Al6 Cu1 Rh1 (No. 225) was studied in TM (remark: doubtful), where its density of states within about 0.2 eV of the Fermi energy equals 0.392 states/eV per atom.
Within vdW-DF2, Si3 Ti2 (No. 43) is found to have a density of states within about 0.2 eV of the Fermi energy of 0.608 states/eV per atom.
S5 Se1 Ti3 (No. 8) was studied in r2SCAN, where its density of states within about 0.2 eV of the Fermi energy equals 0.096 states/eV per atom.
Hf1 Mo6 Nb1 (No. 123) was studied in r2SCAN, where its density of states within about 0.2 eV of the Fermi energy equals 0.585 states/eV per atom.
C54 titanium disilicide (biaxial ε∥ = -1.6%, (100) plane) was studied in mBEEF, where its density of states within about 0.2 eV of the Fermi energy equals 0.332 states/eV per atom.
Cu2 Nb1 Ta2 W1 (No. 65) was studied in optPBE-vdW, where its density of states within about 0.2 eV of the Fermi energy equals 0.629 states/eV per atom.
Ag1 Al2 La1 Zn1 (No. 44) was studied in HSE12s+SOC, where its density of states within about 0.2 eV of the Fermi energy equals 0.388 states/eV per atom.
SrAuGe3 (I4mm) was studied in SOGGA, where its density of states within about 0.2 eV of the Fermi energy equals 0.240 states/eV per atom.
BaMgAl3 (I-4m2) was studied in OFR2, where its density of states within about 0.2 eV of the Fermi energy equals 0.358 states/eV per atom.
Nb5 Pt1 (No. 12) was studied in PBEsol, where its density of states within about 0.2 eV of the Fermi energy equals 0.808 states/eV per atom, its Hill shear modulus equals 66.25 GPa, its E_Hill equals 179.6 GPa, its Poisson's ratio (Hill) equals 0.355, its polycrystalline longitudinal sound velocity equals 5.252 km s⁻¹ and its polycrystalline shear wave velocity equals 2.490 km s⁻¹.
B2 Co2 Ta1 (No. 139) (biaxial ε∥ = -1.5%, (110) plane) was studied in revTPSS, where its density of states within about 0.2 eV of the Fermi energy equals 0.510 states/eV per atom.
Cu4 Ir1 Nb1 (No. 216) was studied in PBEsol (remark: doubtful: the average over energy may be far from the value at the Fermi level itself, and can even change the other way), where its density of states within about 0.2 eV of the Fermi energy equals 0.237 states/eV per atom.
Ag1 V1 Zr1 (No. 129) was studied in r2SCAN, where its density of states within about 0.2 eV of the Fermi energy equals 0.817 states/eV per atom.
Cd1 P1 Sb1 (No. 24) was studied in WC, where its density of states within about 0.2 eV of the Fermi energy equals 0.016 states/eV per atom.
Within r2SCAN, Co1 Ge1 Mn2 (No. 216) ([001] axis strained uniaxially by -0.75%) is found to have a density of states within about 0.2 eV of the Fermi energy of 0.451 states/eV per atom, an average electron speed at the Fermi level of 4.254 10⁵ m/s, a spin polarization around the Fermi energy of -17.53 %, a highest spin magnetic moment among all atomic sites of 3.844 μB, an elastic strain energy of 0.043 meV/atom and a stress along the uniaxial loading direction (positive for tension) of -0.068 GPa.
Within r²SCAN+SOC, Ge3Pb6C (R3m) is found to have a density of states within about 0.2 eV of the Fermi energy of 0.221 states/eV per atom.